- AuMg2Zn3 (R-3m): DFT (PBEsol) volume 16.4 Å³ per atom
- AsGa5InNP4 (R3): DFT (PBEsol) volume 19.5 Å³ per atom